Calculated properties

the reaction Ru(Me-amd)2(CO)2* → Ru(Me-amd)(CO)2* + Me-amd* on Ru(10-15) precovered with 1.8 Me-amd per nm², 1.69 nm² cell, Me-amd: N,N'-dimethylacetamidinate by harmonic transition-state theory on RPBE//rev-vdW-DF2 (remark: the barrier may be far too high, as the path may not begin at the reactant's lowest pose; may be too fast, as any rise to the separated fragments isn't counted) => log10(reaction probability per collision from the gas) at 300 °C, site blocking by the layer ignored -21.6
Ga-Zn-O in the amorphous phase (Ga:Zn at. ratio 2:1), O atom (bonded to 2 Ga and 1 Zn at 1.84 to 1.93 Å), defect-free, quenched sample 8 by r2SCAN with semicore states (remark: such values missed their lab check; a learned potential made the glass) => C_Q (e²qQ/h) of ¹⁷O 5.30 MHz